Simulation summary

Q: What does r2SCAN give for AlN in P63mc (wurtzite structure, in tension along [10-10], other stresses relaxed)?
A: The transverse strain along [-12-10] at 15% tensile strain is -1.7 % and the transverse strain along [-12-10] at 15.6% tensile strain is -1.4 %.

Q: What does r2SCAN give for Ge in Fd-3m (in compression along [110], other stresses relaxed)?
A: The transverse strain along [001] at 12% compressive strain is 4.1 %, the transverse strain along [001] at 14% compressive strain is 4.4 %, the transverse strain along [001] at 15% compressive strain is 4.6 %, the transverse strain along [001] at 15.5% compressive strain is 4.7 % and the transverse strain along [001] at 16% compressive strain is 4.1 %.